DFT results

lone molybdenum adatom at a close-packed Mo(110) step; RPBE (remark: the same calculation in r2SCAN+rVV10 missed its lab check on barriers); E_a for hopping on the upper terrace 0.603 eV; step-edge diffusion barrier (hopping along the step's foot) 0.619 eV; hopping barrier for interlayer transport down the step, measured from the upper-edge site 1.455 eV; Ehrlich–Schwoebel barrier for hopping (step-descent saddle energy minus terrace saddle energy) 1.245 eV; step-edge exchange barrier for downward transport, referenced to the adatom at the upper edge 0.710 eV; additional step-edge barrier for exchange descent, taken as descent saddle energy minus terrace saddle energy 0.500 eV
a single Rh adatom at a B step (with a triangular microfacet) of Rh(111); r2SCAN+rVV10 (remark: this method missed its lab check on barriers; the slab's magnetism may be an artefact); E_a for hopping on the upper terrace 0.201 eV; step-edge diffusion barrier (hopping along the step's foot) 0.599 eV; hopping barrier for interlayer transport down the step, measured from the upper-edge site 0.571 eV; Ehrlich–Schwoebel barrier for hopping (step-descent saddle energy minus terrace saddle energy) 0.462 eV; step-edge exchange barrier for downward transport, referenced to the adatom at the upper edge 0.236 eV; additional step-edge barrier for exchange descent, taken as descent saddle energy minus terrace saddle energy 0.127 eV
one Mo adatom at the triangular-microfaceted B step of the Ru(0001) surface; PBEsol (remark: the same calculation in r2SCAN+rVV10 missed its lab check on barriers); E_a for hopping on the upper terrace 0.587 eV; step-edge diffusion barrier (hopping along the step's foot) 0.744 eV; hopping barrier for interlayer transport down the step, measured from the upper-edge site 0.999 eV; Ehrlich–Schwoebel barrier for hopping (step-descent saddle energy minus terrace saddle energy) 0.618 eV; step-edge exchange barrier for downward transport, referenced to the adatom at the upper edge 0.542 eV; additional step-edge barrier for exchange descent, taken as descent saddle energy minus terrace saddle energy 0.162 eV
single Cu adatom at a B-type step on Cu(111) with 50% Mn in the edge row, at every other site; r2SCAN+rVV10 (remark: this method missed its lab check on barriers; the added element's arrangement is assumed); E_a for hopping on the upper terrace 0.079 eV; step-edge diffusion barrier (hopping along the step's foot) 0.555 eV; hopping barrier for interlayer transport down the step, measured from the upper-edge site 0.670 eV; Ehrlich–Schwoebel barrier for hopping (step-descent saddle energy minus terrace saddle energy) 0.474 eV; step-edge exchange barrier for downward transport, referenced to the adatom at the upper edge 0.121 eV; additional step-edge barrier for exchange descent, taken as descent saddle energy minus terrace saddle energy -0.075 eV
Co monomer at an A step (square microfacet) on Al(111); r2SCAN+rVV10 (remark: this method missed its lab check on barriers; the adatom is metastable, as it's lower once it enters or rearranges the surface); E_a for hopping on the upper terrace 0.135 eV; step-edge diffusion barrier (hopping along the step's foot) 0.807 eV; hopping barrier for interlayer transport down the step, measured from the upper-edge site 0.587 eV; Ehrlich–Schwoebel barrier for hopping (step-descent saddle energy minus terrace saddle energy) 0.452 eV; step-edge exchange barrier for downward transport, referenced to the adatom at the upper edge 0.183 eV; additional step-edge barrier for exchange descent, taken as descent saddle energy minus terrace saddle energy 0.047 eV